Calculated properties

r2SCAN meta-GGA run on monoclinic NdSbO4 [P2_1/c] finished: rms displacement along one axis at 298 K (Nd) = 0.071 Å, rms displacement along one axis at 298 K (Sb) = 0.056 Å, rms displacement along one axis at 298 K (O) = 0.083 Å
r2SCAN meta-GGA run on orthorhombic AlCa3P3 [Cmce] finished: rms displacement along one axis at 298 K (Ca) = 0.105 Å, rms displacement along one axis at 298 K (Al) = 0.089 Å, rms displacement along one axis at 298 K (P) = 0.097 Å
r2SCAN+U run on cubic Fe2Cu3CaSb2O12 [Pn-3] finished: rms displacement along one axis at 298 K (Ca) = 0.090 Å, rms displacement along one axis at 298 K (Cu) = 0.067 Å, rms displacement along one axis at 298 K (Fe) = 0.061 Å, rms displacement along one axis at 298 K (Sb) = 0.050 Å, rms displacement along one axis at 298 K (O) = 0.074 Å
r2SCAN meta-GGA run on PdP3 [Im-3] finished: rms displacement along one axis at 298 K (Pd) = 0.068 Å, rms displacement along one axis at 298 K (P) = 0.074 Å
r2SCAN+rVV10 run on rhombohedral InS [R3m] finished: rms displacement along one axis at 298 K (In) = 0.118 Å, rms displacement along one axis at 298 K (S) = 0.114 Å
r2SCAN+rVV10 run on orthorhombic SiP2 [Pnma] finished: rms displacement along one axis at 298 K (Si) = 0.100 Å, rms displacement along one axis at 298 K (P) = 0.103 Å
r2SCAN meta-GGA run on orthorhombic MgB7 [Imma] finished: rms displacement along one axis at 298 K (Mg) = 0.110 Å, rms displacement along one axis at 298 K (B) = 0.057 Å
r2SCAN meta-GGA run on tetragonal Al8Cr4La [I4/mmm] finished: rms displacement along one axis at 298 K (La) = 0.069 Å, rms displacement along one axis at 298 K (Cr) = 0.069 Å, rms displacement along one axis at 298 K (Al) = 0.081 Å